First-principles data

underdense amorphous InGaZnO4 of density 5.24 g/cm³, O atom (neighbours Ga at 1.87 Å (which has 4 O), Zn at 1.89 Å (3 O), Zn at 2.06 Å (4 O), Zn at 2.12 Å (4 O); 3.26 Å from the defect) at an O vacancy (charge +2; the missing O was bonded to 2 Ga and 2 Zn; nearest metals Zn at 1.8 Å, Zn at 2.5 Å, Ga at 2.5 Å, Ga at 2.6 Å and Zn at 3.5 Å), 1 eV broadening, energy scale calibrated to ZnO's measured peak
functional: r2SCAN with half a core hole
remark: not checked against measurements; a learned potential made the glass; includes a lasting rearrangement of the glass
O K-edge absorption intensity at the top of peak 1 of 4 (as a cross section): 1.09 Mb
O K-edge XAS peak cross-section (peak 2 of 4): 1.05 Mb
O K-edge NEXAFS cross section at the 3rd of 4 maxima: 0.69 Mb
O K-edge absorption cross section at the 4th of 4 peaks: 0.55 Mb